First-principles data

r²SCAN predicts that Ga solute at the Σ9(221)[1-10] STGB in bcc Mo (segregation site: most compressed Mo, boundary area per solute atom = 0.89 nm²) (remark: this method missed its lab check) has a segregation energy ΔE_seg from a bulk Mo substitutional site (negative if bound) of -0.99 eV.